With HSE06 hybrid DFT, we obtain for tetragonal LiTiSiO4 [#91] a total magnetic moment per atom of 0.00 Bohr magnetons per atom.
Calculations on tetragonal CsSiTe2 [#137] with r2SCAN meta-GGA yield a total magnetic moment per atom of 0.00 Bohr magnetons per atom.